First-principles data

compound & space group & case & functional & remark & result & lab value \\
\hline
Pb$_3$C$_2$Ge & P6$_3$mc, #186 & - & DFT (PBE) & - & mean density of states in a window of roughly ±0.4 eV centred on E$_F$ 0.298 states/eV per atom & - \\
SnSiO4 & C2221 & +2.4% uniaxial strain along [100], other dimensions held & DFT (PBE) & - & mean nearest-neighbour distance 1.693 Å; shortest center-to-vertex distance in the Si coordination polyhedron 1.640 Å; longest center-to-vertex distance in the Si coordination polyhedron 1.643 Å & - \\
yttrium scandium nitride (YSc$_4$N$_5$) & R-3m, #166 & - & MACE-MPA-0+D3(BJ) (machine-learned potential) & - & lowest zone-centre optic mode frequency (negative when imaginary) 118.2 cm^-1 & - \\
ordered InSb$_{0.25}$P$_{0.75}$ & P-43m, #215 & +1.5% isotropic strain within the (001) plane & PET-OMAD-S (machine-learned potential) & - & volume per atom 27.9 Å³/atom & - \\
HfNbO₄ & No. 115 & - & DFT-LDA & - & formation energy -3.40 eV atom⁻¹ & - \\
rock-salt vanadium carbide & Fm-3m, #225 & - & r2SCAN meta-GGA & - & mean density of states in a window of roughly ±0.2 eV centred on E$_F$ 0.540 states/eV per atom; average Fermi velocity 4.869 10⁵ m/s & - \\
4H-SiC & P63mc & -3% biaxial strain in the (0001) plane & PBEsol+D3 & - & hole eff. mass (directional harmonic avg.) 0.749 mₑ; strain energy per atom 37.52 meV/atom; average of the two in-plane principal stresses (tension taken as positive) -20.39 GPa & unstrained SiC (4H, P63mc): hole mass 1 m_e (300 K) \\
platinum mercury phosphide (Pt$_5$HgP) & P4/mmm, #123 & +3.6% isotropic strain within the (001) plane & DFT (PBE) & - & unit-cell edge length a 4.113 Å; unit-cell parameter c 6.965 Å; density 17.01 g/cm^3; mean nearest-neighbour distance 2.605 Å; shortest center-to-vertex distance in the Pt coordination polyhedron 2.484 Å; longest center-to-vertex distance in the Pt coordination polyhedron 2.931 Å & - \\
CuGaW2O8 & P2 & - & DFT (PBE) & - & volume per atom 11.1 Å³/atom & - \\
BiSbSe3 & - & sheet, +2.4% biaxial strain in its plane & DFT (PBE) & - & ionization potential 5.82 eV & - \\
aluminum gallium arsenide (Al$_2$GaAs$_3$) & I-4m2, #119 & +2% isotropic strain within the (110) plane & SevenNet-l3i5 (machine-learned potential) & without LO-TO splitting & ω$_{max}$(Γ) 361 cm^-1 & - \\
PdAuSn$_6$Bi$_2$ intermetallic & P2, #3 & +2.4% isotropic strain within the (100) plane & DFT (PBEsol) & - & longest center-to-vertex distance in the Pd coordination polyhedron 2.894 Å; strain along the (100) plane normal -2.448 % & - \\
NbTaCs₂O₆ & #123 & - & r2SCAN meta-GGA & doubtful: it includes the strain energy of another functional's geometry & formation energy -2.53 eV atom⁻¹ & - \\
silicon & - & - & DFT (PBEsol) & - & Voigt–Reuss–Hill shear modulus 61.59 GPa; Young's modulus (Voigt–Reuss–Hill average) 151.6 GPa; elastic stiffness constant C$_{11}$ 156.4 GPa; elastic stiffness constant C$_{12}$ 62.40 GPa; elastic stiffness constant C$_{44}$ 73.79 GPa & shear modulus 65 GPa (single crystal, approximate), Young's modulus 163 GPa, C11 165.7 GPa (single crystal, 293 K, ultrasonic), C12 63.93 GPa (diamond, 293 K), C44 79 GPa (diamond, single crystal, 298 K, p-type, 160 ohm cm, Debye-Sears effect) \\
Na2GeO3 & Cmc21 & at 10 GPa & AM05 & - & hole eff. mass (directional harmonic avg.) 3.038 mₑ & - \\
PbFe2SnO6 & P4/mmm & at 1.5 GPa & r2SCAN meta-GGA & - & total magnetic moment per atom 0.73 μ_B/atom & - \\